Computed values

Compound & Space group & System & Functional & Result & measured \\
\hline
CaH4SeO6 & C2/c, monoclinic & - & vdW-DF-cx & E_f -1.3 eV/atom & formation enthalpy = -407.9 kcal/mol, or -1.474 eV/atom (298 K) \\
zirconium silver germanide ZrAgGe2 & P4/nmm, tetragonal & - & r2SCAN & cell length a 3.861 angstrom; lattice parameter c 9.683 angstrom; ρ_calc 7.921 g/cm³; ⟨dNN⟩ 2.758 angstrom; mean interatomic distance between germanium and its 8 nearest neighbouring atoms 2.801 angstrom & - \\
SrHN (100) surface & I4mm, tetragonal & 9.4 Å thick layer & PET-OMAD-S (machine-learned potential) & γ_surf 0.8 J/m² & - \\
Ca-Cu-Au-Al compound CaCu2Au2Al8 & C2/m, monoclinic & - & MACE-MPA-0 (machine-learned potential) & V/N 17 Å³/atom & - \\